formula & case & theory & remark & result \\
\hline
a-InGaZnO4 (low density, 5.24 g/cc) & In atom (bonded to 5 O; 3.98 Å from the defect) at an O vacancy holding one H (charge -1; as H on metal; the missing O was bonded to 2 Ga and 1 Zn; nearest metals Zn at 1.5 Å, Ga at 1.7 Å, Ga at 2.1 Å, In at 3.3 Å and In at 3.8 Å) & r2SCAN meta-GGA & such values missed their lab check, which had only other elements; a learned potential made the glass; metals trap two of the electrons, and in HSE06 such forms are almost never as stable as charge +1 & quadrupole coupling constant C_Q of ¹¹⁵In -251 MHz; asymmetry ηQ of the quadrupole coupling tensor 0.65 \\
In-Ga-O in the amorphous phase (In:Ga at. ratio 3:1) & In atom (bonded to 5 O; 3.53 Å from the defect) at interstitial H (charge +1; as a hydroxyl; nearest metals In at 2.8 Å, Ga at 2.9 Å, In at 2.9 Å, In at 3.1 Å and In at 3.1 Å) & r2SCAN meta-GGA & such values missed their lab check, which had only other elements; a learned potential made the glass; includes a lasting rearrangement of the glass & quadrupole coupling constant C_Q of ¹¹⁵In 100 MHz; asymmetry ηQ of the quadrupole coupling tensor 0.54 \\
a-InGaZnO (In:Ga:Zn = 2:1:1) & In atom (bonded to 5 O; 3.42 Å from the defect) at an O vacancy (charge +2; the missing O was bonded to 2 In and 1 Ga; nearest metals In at 2.2 Å, Ga at 2.9 Å, Zn at 3.2 Å, In at 3.4 Å and Ga at 3.8 Å) & LAK on r²SCAN geometries & such values missed their lab check, which had only other elements; a learned potential made the glass & quadrupole coupling constant C_Q of ¹¹⁵In -383 MHz \\
a-InGaZnO (In:Ga:Zn = 4:1:1) & In atom (bonded to 5 O at 1.99 to 2.40 Å), melt-quench model no. 2, without defects & r²SCAN with semicore states & such values missed their lab check, which had only other elements; a learned potential made the glass & quadrupole coupling constant C_Q of ¹¹⁵In 376 MHz \\